Computed values

formula; symmetry; system; theory; remark; result
gaseous MoCp(allyl)⁻; -; doublet, anion of: (allyl)(cyclopentadienyl)molybdenum; PBE0-D3(BJ)//ωB97X-D3(BJ); a ground state's spin is unsure; quartet-state electronic energy with respect to the doublet state 0.14 eV
a-Si3N4 with an areal density of 4.3 per nm² for NH2 and 4.3 per nm² for NH; -; (dimethylamino)dimethyl(octyl)silane adsorbed, 2.33 nm² surface unit cell; HSE06-D3(BJ)//r²SCAN+rVV10; "not checked against measurements; one patch of a glass that a learned potential made; the slab has a lower form"; energy of molecular adsorption, with negative values meaning bound -1.24 eV
a free-standing (001) film of 6 cation layers cut from anatase (I41/amd) TiO2; -; 2×2 cell, with 2 × (O added as a peroxide) on each face per 57 Å² cell; one-shot HSE06 on r²SCAN+rVV10 orbitals and geometries; "not checked against measurements; the k-mesh can miss a band edge"; average ionization potential of the two surfaces 7.62 eV
freestanding (11-20)-oriented α-Ga2O3 (corundum structure, R-3c) film 3 cation layers thick; -; indices defined for lattice constants 5.0, 5.0, 13.4 Å, nothing adsorbed; r²SCAN+rVV10; "the same calculation in HSE06 missed its lab check; it may have no barrier to the lower form; only metastable; the k-mesh can miss a band edge"; ionisation energy I from bulk Ev (mean of top and bottom faces) 8.67 eV
gaseous ZnI2⁺; -; doublet, cation of: zinc diiodide; ωB97X-D3(BJ); -; "shortest central atom–ligand distance d(Zn–I) 2.351 angstrom; maximum centre-to-ligand Zn–I distance 2.553 angstrom; I–Zn–I angle 180 °"
aqueous reaction in which water, with the aid of NH3, breaks the Si-Br bond on post-halogen-etch silicon (modeled as the cluster Si(SiH3)3-Br); -; 3 extra explicit H2O, [etchant] = 1 M, direct route, no adduct; r²SCAN-D4/SMD//B3LYP-D4; "this method missed its lab check; no saddle was found, so a constrained structure stands in for it"; ΔG‡ relative to separated reactants (Si-O forming, Si-Br breaking, H transfer, 25 °C) 31.3 kJ/mol
isolated system of one neutral aluminum atom and one neutral palladium atom; -; unrestricted formalism, lowest electronic state obtained; scalar-relativistic r²SCAN; -; "⟨S^2⟩ at 0.5 Å separation 3.76; ⟨S^2⟩ at 0.6 Å separation 0.76; ⟨S^2⟩ at 0.7 Å separation 3.75; ⟨S^2⟩ at 0.8 Å separation 3.75; ⟨S^2⟩ at 0.9 Å separation 3.76; ⟨S^2⟩ at 1 Å separation 0.75"
the gas-phase dissociative ionization e⁻ + Ru(MeCp) → Ru + MeCp⁺ + 2 e⁻; -; -; CCSD(T)//ωB97X-D3(BJ); "not checked against measurements; some of this molecule's thresholds have a large triples correction; an atom's spin-orbit lowering may be too small; a ground state's spin is unsure"; thermochemical threshold at 0 K 11.48 eV
wurtzite Al0.75Sc0.25N:Hf with 6.25% cation-site substitution and 2.08% of cation sites vacant for charge compensation; -; (0001) growth plane, 0% biaxial strain, one quasi-random Al32Sc12Hf3N48 simulation cell, free of domain walls; r²SCAN+rVV10; not checked against measurements; "piezoelectric modulus e33 2.72 C m⁻²; piezoelectric modulus e31 -0.68 C m⁻²; piezoelectric modulus e15 -0.21 C m⁻²; effective piezoelectric stress coefficient e31,f of a clamped film -2.26 C m⁻²"
gaseous HfF4(thf)⁺; -; doublet, in loosely held pieces, cation of: tetrafluoro(tetrahydrofuran)hafnium; ωB97X-D3(BJ); -; "shortest d(Hf–F) 1.889 angstrom; Hf-O internuclear distance 4.258 angstrom"
amorphous InGaZnO4 (cooled at 3 K/ps); -; "Ga atom (bonded to 4 O; 2.59 Å from the defect) at interstitial H (charge -1; as a hydroxyl; nearest metals Zn at 2.2 Å, In at 2.6 Å, Ga at 2.6 Å, In at 2.7 Å and In at 2.8 Å)"; HSE06 on r²SCAN geometries; "such values missed their lab check; a learned potential made the glass; metals trap two of the electrons, and in HSE06 such forms are almost never as stable as charge +1; includes a lasting rearrangement of the glass"; ⁷¹Ga C_Q 13.9 MHz
gas-phase dissociation GaMe(OtBu) → Ga(OtBu) + CH3; -; -; PBE0-D3(BJ)//ωB97X-D3(BJ); not checked against measurements; BDE(0 K) 0.95 eV
clean W(100); -; one impact of a neutral 15 eV He atom, incident along the normal, on a line that passes 1.45 Å from W at the top and 1.70 Å from W at the top, slab at 0 K, at the moment of the greatest force on the projectile; PBEsol on r²SCAN geometries; "not checked against measurements; one trajectory, not a mean"; potential energy relative to the slab at rest and the projectile at infinity 13.01 eV
isolated system of one neutral lithium atom and one neutral niobium atom; -; most stable electronic state found, E = 0 for the dissociated atoms; scalar-relativistic LDA; not checked against measurements; "interaction energy at a separation of 0.35 Å 776.9 eV; interaction energy at a separation of 0.4 Å 556.5 eV; interaction energy at a separation of 0.45 Å 404.4 eV; interaction energy at a separation of 0.5 Å 298.4 eV; interaction energy at a separation of 0.6 Å 171.1 eV; interaction energy at a separation of 0.7 Å 103.9 eV"
NbBe3; R-3m; r²SCAN geometry; GGA-PBEsol; -; "ρλ along the a axis at constant λ 17.2 ×10⁻¹⁶ Ω m²; (ρ₀λ)_c, constant mean free path 24.6 ×10⁻¹⁶ Ω m²; ρ×λ figure of merit (constant mean free path, from the isotropic average of the conductivity tensor) 19.1 ×10⁻¹⁶ Ω m²"
SrAuCd; Pnma; geometry optimized at the r²SCAN level, axis convention b < a < c; LAK; -; ⟨vF⟩ 6.21 ×10⁵ m/s
amorphous SiO2 surface with 1.4 free OH/nm²; -; etch step (*O)3SiF + HF(g) + HF(g) → (*O)2SiF2 + *OH + HF(g) (HF breaking the Si-O back bond, with a second HF as the proton's relay), fourfold-coordinated Si, initially 1.58 Å from F and 1.62/1.64/1.66 Å from its O neighbors, 1.66 Å bond dissociates, 1.45 nm² simulation cell; transition-state theory on HSE06-D3(BJ)//r²SCAN+rVV10 with a ωB97M-V cluster correction; "r2SCAN+rVV10 missed its lab check on barriers; a lower adsorbed state, with the proton already passed, may exist; one patch of a glass that a learned potential made; one site of one small amorphous model; the surface is metastable, as it has a lower form"; "log10 of the rate constant in s⁻¹ for passage from the adsorbed state through the TS at 25 °C -4.7; log10 of the rate constant in s⁻¹ for passage from the adsorbed state through the TS at 250 °C 2.8; log10 of the rate constant in s⁻¹ for passage from the adsorbed state through the TS at 600 °C 6.7"
gas-phase reaction Ni(dmamp)2 + H2O → Ni(OH)(dmamp) + Hdmamp; -; dmamp: 1-dimethylamino-2-methyl-2-propoxo; transition-state theory on ωB97M(2)//PBE0-D3(BJ); "not checked against measurements; the saddle lies below the separated products; far from the other functionals; a ground state's spin is unsure; the products need a change of spin; the barrier from the reactants' complex may be much higher"; "log10 of the pseudo-first-order rate constant in s⁻¹ at 100 Pa of co-reactant and 200 °C -6.1; log10 of the pseudo-first-order rate constant in s⁻¹ at 100 Pa of co-reactant and 300 °C -4.6; log10 of the pseudo-first-order rate constant in s⁻¹ at 100 Pa of co-reactant and 400 °C -3.5"
wurtzite ZnO; P63mc; Ga on Zn's site, in its lowest form at each charge; r²SCAN; not checked against measurements; "P_min (q = +1, EF at VBM), lowest principal value of the elastic dipole tensor Pij (P > 0 for expansion) 0.8 eV; elastic dipole tensor, middle principal component, q = +1, EF at VBM, positive if the defect expands the lattice 1.8 eV; largest principal value of the elastic dipole tensor in charge state +1 with the Fermi level at the VBM (positive for lattice expansion) 1.8 eV"
one added water molecule (whole or as two hydroxyls) in amorphous In-Ga oxide (In:Ga = 1:2); -; at a site beside a void where it rests at charge 0 as two hydroxyls, with O bonded to Ga at 1.97 Å, In at 2.20 Å, In at 2.64 Å, and O bonded to Ga at 1.90 Å, Ga at 1.97 Å; HISS; "a learned potential made the glass; not checked against measurements, and a related check on crystals missed; one site in one model"; energy change on splitting the molecule into two hydroxyl groups -1.10 eV
disilicon dinitride oxide; Cmc2_1; vanadium on the silicon site; r²SCAN; -; "vanadium Bader net charge at a total defect charge of +1 2.14 e; vanadium Bader net charge at a total defect charge of 0 2.00 e; vanadium Bader net charge at a total defect charge of -1 1.78 e; vanadium Bader net charge at a total defect charge of -2 1.48 e"
S diffusion in bulk Cu; -; -; RPBE; the same calculation in r2SCAN missed its lab check; Arrhenius activation energy for diffusion, including any point-defect formation term 1.28 eV
H replacing O in the Mo(110) / a-SiO2 / Mo(110) stack with 1.8 O atoms per nm² in excess; -; 1.1 Å from the outermost atomic plane of the electrode at interface 1, coordinated by 2 Mo and 1 Si, 8.9×10¹³ cm⁻²; LAK; "one site in one model; the defect moves or rebonds away from this site; includes a wider rearrangement of the stack; not checked against measurements"; formation energy with the electron reservoir at the electrode Fermi level and H2 and O2 molecules as the atomic reservoirs 3.66 eV
HBr on a distorted clean cubic TaN(100) surface; -; coverage 0.65 per nm², reacted: split into Br (on Ta) and H (on Ta), 1 Br-H bond opened; vdW-DF2; "the same calculation in r2SCAN+rVV10 missed its lab check; the clean slab has a lower form in this method; the thin slab distorts; the surface is metastable, as it has a lower form"; E_ads for reactive adsorption from the gas phase (negative if exothermic) -2.70 eV
gas-phase reaction Rh(iPr-amd)(cod) → Rh(cod) + iPr-amd; -; cod: 1,5-cyclooctadiene, iPr-amd: N,N'-diisopropylacetamidinato; PBE0-D3(BJ); not checked against measurements; "bond dissociation enthalpy at 298 K 366.6 kJ/mol; reaction entropy ΔSr (298 K, 1 bar) 223 J/(mol K)"
alpha-alumina; -; nitrogen-vacancy pair (NO–VO), charge -1, atom: N with 4 Al at 1.82 to 1.88 Å, part of the defect; HSE06 ΔSCF on r²SCAN geometries; such values missed their lab check; N 1s core-level binding energy shift relative to substitutional N on the O site in charge state -1 0.18 eV
ruthenium; P6_3/mmc; interstitial hydrogen at the basal-plane ⟨a⟩-type edge dislocation, Burgers vector b = 1/3⟨11-20⟩, dislocation line ∥ ⟨1-100⟩, glide plane (0001), defect spacing along the line 9.3 Å; r²SCAN on PBEsol geometries; this method missed its lab check in other metals; defect–dislocation binding energy, positive for attraction 0.47 eV
Si-terminated FeB-type TiSi(100) with a flat, clean surface; -; cut with its top layer 0.57 Å above the next (Si) layer, primitive surface cell; r²SCAN + Boltzmann transport; this method missed its lab check on pure metals; "1 − p, with p the Fuchs specularity parameter (0 for specular reflection) 0.314; direction-averaged (ρ − ρ_bulk)·d per surface of a thick film 17.77 μΩ cm nm; resistivity increase due to surface scattering times film thickness, per surface, for thick films carrying current along [010] 19.96 μΩ cm nm; resistivity increase due to surface scattering times film thickness, per surface, for thick films carrying current along [001] 15.68 μΩ cm nm; 1 - p, unrelaxed (0 for a specular surface) 0.296; dρ/d(1/t) per surface in the thick-film limit for specularity parameter p = 0 56.52 μΩ cm nm"
splitting of CH3C(CH)CH* into co-products CH3CCH* and CH* on the (110) face of molybdenum; -; -; harmonic transition-state theory on r²SCAN+rVV10//rev-vdW-DF2; the same calculation in rev-vdW-DF2 missed its lab check on barriers; "log₁₀ of the forward rate constant kf (s⁻¹) at 200 °C 10.6; log₁₀ of the forward rate constant kf (s⁻¹) at 300 °C 11.0; log₁₀ of the forward rate constant kf (s⁻¹) at 400 °C 11.3; log10(k_rev/s⁻¹) at 300 °C, per site at unit coverages -0.9"
N on O's site in amorphous Ga-Zn oxide (Ga:Zn = 1:2); -; charge 0, with N bonded to Zn at 1.88 Å, Ga at 1.94 Å, Zn at 1.99 Å; r²SCAN; a learned potential made the glass; Bader charge on that N atom -1.13 e
gaseous AsH2(SiH3); -; name: (silyl)arsine; PBE0-D3(BJ)//ωB97X-D3(BJ); not checked against measurements; "vertical IP 9.68 eV; IP_ad 8.86 eV"
gaseous TiCl3(acac); -; name: (acetylacetonato)trichlorotitanium; ωB97M-V without VV10//ωB97X-D3(BJ); -; μ 7.56 D